Computed values

Crystal, System, Functional, Remark, Recoil energy threshold [eV], Threshold recoil energy divided by the unrelaxed removal energy
initially clean Al(111) with 3.6 F atoms added per nm², "recoil ejection of AlF from the surface, kick along the outward normal to the group AlF as a whole with ligands that it shared with its neighbours, which has 8 Al-Al and 1 F-Al bonds to the surface and whose Al lies 3.72 Å below the highest atom, 0.83 nm² cell at 0 K", r2SCAN molecular dynamics, this method missed its lab check on differences between elements' cohesive energies; it probably has to squeeze past another atom; the threshold for a recoil of one of its atoms alone could be quite different, 4.81, 1.26